formula	symmetry	system	theory	remark	result
TiWS<sub>2</sub>Te<sub>2</sub>	P3m1, no. 156	-	TM	-	density of states N(E) averaged over approximately E<sub>F</sub> ± 0.2 eV 0.353 states/eV per atom
BaSr	P-3m1	-	r2SCAN-L	-	density of states N(E) averaged over approximately E<sub>F</sub> ± 0.2 eV 1.671 states/eV per atom; avg. Fermi velocity v<sub>F</sub> 1.939 10⁵ m/s
La2InGa	P4/mmm	-	r2SCAN+D3(BJ)	-	density of states N(E) averaged over approximately E<sub>F</sub> ± 0.2 eV 0.501 states/eV per atom; avg. Fermi velocity v<sub>F</sub> 3.928 10⁵ m/s
Mn-Pd compound Mn<sub>3</sub>Pd<sub>2</sub>	P4/mmm, no. 123	-	GGA-PBEsol	not the ground state; doubtful	density of states N(E) averaged over approximately E<sub>F</sub> ± 0.2 eV 0.749 states/eV per atom; electron spin polarization in an energy window around E<sub>F</sub> 1.87 %; G<sub>H</sub> 57.76 GPa; Young's modulus (Voigt–Reuss–Hill average) 153.3 GPa; single-crystal elastic constant C11 226.6 GPa; single-crystal elastic constant C12 63.36 GPa
strontium magnesium gold germanide SrMgAu<sub>2</sub>Ge<sub>2</sub>	P-3m1, no. 164	-	PBEsol+D3	-	density of states N(E) averaged over approximately E<sub>F</sub> ± 0.2 eV 0.356 states/eV per atom
Mg-In-Sn compound Mg<sub>6</sub>InSn	P-6m2, no. 187	-	r2SCAN+D3(BJ)	-	density of states N(E) averaged over approximately E<sub>F</sub> ± 0.2 eV 0.339 states/eV per atom
Ti2Al	P-62m	-	optPBE-vdW	-	density of states N(E) averaged over approximately E<sub>F</sub> ± 0.2 eV 0.738 states/eV per atom
Ta-W-Re compound Ta<sub>2</sub>W<sub>2</sub>Re	I4mm, no. 107	-	AM05	-	density of states N(E) averaged over approximately E<sub>F</sub> ± 0.2 eV 0.347 states/eV per atom
Ca-Ag-Ga compound CaAg<sub>2</sub>Ga	R-3m, no. 166	-	HSE	-	density of states N(E) averaged over approximately E<sub>F</sub> ± 0.2 eV 0.309 states/eV per atom; avg. Fermi velocity v<sub>F</sub> 10.06 10⁵ m/s; G<sub>H</sub> 22.53 GPa; Young's modulus (Voigt–Reuss–Hill average) 57.09 GPa; single-crystal elastic constant C11 113.6 GPa; single-crystal elastic constant C12 41.24 GPa
cadmium lead arsenide CdPb<sub>2</sub>As<sub>2</sub>	R-3m, no. 166	-	DFT-LDA	-	density of states N(E) averaged over approximately E<sub>F</sub> ± 0.2 eV 0.268 states/eV per atom
PtAg3	Pm-3m	at 2 GPa	OFR2	doubtful	density of states N(E) averaged over approximately E<sub>F</sub> ± 0.2 eV 0.278 states/eV per atom
rock-salt InSe	Fm-3m	+3% uniaxial strain along [001]	GGA-PBEsol	-	density of states N(E) averaged over approximately E<sub>F</sub> ± 0.2 eV 0.423 states/eV per atom; avg. Fermi velocity v<sub>F</sub> 9.368 10⁵ m/s; strain energy per atom 2.763 meV per atom; applied uniaxial stress (σ > 0 for tension) 0.913 GPa